1. trigonal SnHgS in P3m1, (11-20)-oriented surface, 3.9 Å slab: r²SCAN calculated smallest direct gap 1.703 eV
2. tetragonal Cd₃BeTe₄ in I-42m, (100)-oriented surface, 15.7 Å slab: HSEsol calculated smallest direct gap 1.383 eV
3. HfS in I41md, (110) surface, 11.9 Å film: HSE calculated smallest direct gap 0.397 eV
4. tetragonal dibarium germanate (Ba₂GeO₄) in I4/mmm, (001)-oriented surface, 12.9 Å slab: r²SCAN calculated smallest direct gap 2.744 eV
5. KAuS3 in C2/c: AM05 calculated smallest direct gap 2.053 eV
6. monoclinic Cd₂Rb₂OSe₂ in C2/m, (010)-oriented surface, 4.3 Å slab: HSE calculated smallest direct gap 2.220 eV
7. cubic mercury difluoride (HgF₂) in Fm-3m, (110)-oriented surface, 21.5 Å slab: HSE calculated smallest direct gap 2.785 eV
8. monoclinic Si₃Ge₂Sn in Cm, (010)-oriented surface, 8.0 Å film with H-terminated surfaces: sX-LDA calculated smallest direct gap 1.345 eV
9. Cs2Zn2STe2 in C2/m: DFT-LDA calculated smallest direct gap 1.574 eV
10. trigonal lutetium oxyselenide (Lu₂O₂Se) in P-3m1: HSE calculated smallest direct gap 3.151 eV
11. tetragonal Ag₄TeO₅ in I4/m, (001)-oriented surface, 7.8 Å slab: HISS calculated smallest direct gap 2.218 eV
12. tetragonal Sc₂KRbAs₂O in I4mm, (100)-oriented surface, 4.3 Å slab: HSE12s calculated smallest direct gap 1.168 eV
13. trigonal GaSiO₃ in P-31m, (11-20)-oriented surface, 4.7 Å slab: HSEsol (remark: doubtful: the cells may differ in a second way, such as a distortion that only some of them made, so their differences needn't come from the stated change) calculated smallest direct gap 4.745 eV
14. tetragonal NiCs₂H₄ in I4/mmm: HSEsol calculated smallest direct gap 2.848 eV
15. BeHg4Te5 in Cm, (010) surface, 6.7 Å film: r2SCAN+D4 calculated smallest direct gap 1.217 eV
16. monoclinic Cd₂OS in Cm, (010)-oriented surface, 7.7 Å slab: HISS calculated smallest direct gap 2.752 eV